DFT (r2SCAN) run on Ti2MoSn (space group P4/mmm) finished: bulk modulus K = 149 GPa
DFT (r2SCAN) run on In4Pt2Ni (space group R-3m) finished: maximum ρλ over the transport axes = 11.3 ×10⁻¹⁶ Ω m²
r²SCAN+rVV10 run on C15H12Br2N2 (space group P-1) finished: electron m* at 11° relative to [11−1] = 1.9 m_0, electron m* at 17° relative to [011] = 2.9 m_0, m_n* at 20° to the bc-plane normal = 6.2 m_0
DFT (r2SCAN) run on Al2PtHf6 (space group P-62m) finished: imaginary part of the dielectric constant due to interband transitions at 3 eV = 18, imaginary part of the dielectric constant due to interband transitions at 5 eV = 10
DFT (r2SCAN) run on Co3La4 (space group R-3m) finished: La 5d electron count per atom (filled states) = 2.4, occupied La 5d band center relative to the Fermi level = -1.69 eV, La 4f electron count per atom (filled states) = 0.2, occupied La 4f band center relative to the Fermi level = -1.18 eV, Co 3d electron count per atom (filled states) = 7.8, occupied Co 3d band center relative to the Fermi level = -1.74 eV
DFT (r2SCAN) run on WSrBa2N4 (space group Pmn21) finished: density of states effective mass for electrons = 1.2 m_0, electron effective density of states (Nc) at 300 K = 3.2e+19 per cm³, spacing of the two lowest CBs = 0.23 eV, hole effective mass = 1.3 m_0, DOS effective mass m*_DOS (holes) = 1.3 m_0, N_V (300 K) = 3.9e+19 per cm³
hybrid DFT (HSE06) run on In2BiRbBr6 (space group R3) finished: theoretical E_g^dir = 3.14 eV, theoretical E_g (with SOC) = 2.37 eV, theoretical minimum vertical band gap in the presence of SOC = 2.44 eV
DFT (r2SCAN) run on ZrCoSn (space group P-62m) finished: Zr 4d electron count per atom (filled states) = 3.2, occupied Zr 4d band center relative to the Fermi level = -2.35 eV, Co 3d electron count per atom (filled states) = 7.9, occupied Co 3d band center relative to the Fermi level = -2.01 eV, Sn 5s electron count per atom (filled states) = 1.3, occupied Sn 5s band center relative to the Fermi level = -8.36 eV